{"compound": "AgBa2Si", "system": "(11-20) film, thickness: approx. 9 Å, indexing: ordered cell, substitution: Cu for outermost Ag", "method": "HSE", "net magnetic moment [μB per atom]": 0.0}
{"compound": "InAgAu2Co(11-20)", "space_group": "#156", "system": "6.5 Å thick film", "method": "HSE", "net magnetic moment [μB per atom]": 0.4}